Calculated properties

| Compound | Space group | Case | Functional | Remark | DOS within ~0.4 eV of E_F [states/eV per atom] |
|---|---|---|---|---|---|
| BaCaCuAl | R3m | neutral Al vacancy, 28-atom cell | r²SCAN | - | 0.863 |
| Sc4Pd2AuAg | R-3m | - | TM | - | 0.812 |
| PbOsO₃ | #141 | - | r²SCAN | - | 0.549 |
| La₄Ag₆CuNi | #42 | - | BLYP | - | 0.737 |
| MgAu5As | P4/mmm | Zn substituting for Au (10-fold site), 1 in 20 | HSE | - | 0.311 |
| Ir₃S₈ | #148 | O-for-S substitution (3-fold site), on 1 of 24 sublattice sites | HSE | doubtful: the cells may differ in a second way, such as a distortion that only some of them made, so their differences needn't come from the stated change | 0.119 |
| B2 nickel monoaluminide | - | - | r2SCAN-L | - | 0.456 |
| Pd₉AgBi₂ | #123 | Zn-for-Pd substitution (site 2 of 4), on 1 of 18 sublattice sites | r²SCAN | - | 0.498 |
| La₃NiCu₃ | #2 | Pt-for-Cu substitution (next to 2 Cu), on 1 of 12 sublattice sites | r²SCAN | - | 0.713 |
| Ti2VMoC4 | R3m | Nb substituting for Ti (site 1 of 2), 1 in 8 | r²SCAN | doubtful: the cells may differ in a second way, such as a distortion that only some of them made, so their differences needn't come from the stated change | 0.333 |
| Ti₆CN₂ | #136 | - | r2SCAN+D3(BJ)-ATM | - | 0.499 |
| Ag₂ZnGeTe₄ | #121 | Br-for-Te substitution, on 1 of 16 sublattice sites | r²SCAN | - | 0.275 |